Calculations on substitutional vanadium on the Si site in beta-silicon nitride with HSE06 yield a distance from the V atom to its nearest neighbour, N (charge -2) of 1.98 Å and a displacement of the V atom from the lattice site (charge -2) of 0.17 Å.
With DD-RSH-CAM, we obtain for substitutional vanadium on the Al site in wurtzite aluminum nitride a distance from the V atom to its nearest neighbour, N (charge -1) of 2.06 Å and a displacement of the V atom from the lattice site (charge -1) of 0.07 Å.
Calculations on substitutional vanadium on the Al site in monoclinic Al7BN8 (Cm) (ordered alloy, Wyckoff position 4b, coordinated by 4 N at an average distance of 1.90 Å) with r²SCAN yield a distance from the V atom to its nearest neighbour, N (charge +2) of 1.76 Å, a displacement of the V atom from the lattice site (charge +2) of 0.12 Å, a distance from the V atom to its nearest neighbour, N (charge +1) of 1.88 Å, a displacement of the V atom from the lattice site (charge +1) of 0.07 Å, a distance from the V atom to its nearest neighbour, N (charge 0) of 1.93 Å and a displacement of the V atom from the lattice site (charge 0) of 0.08 Å.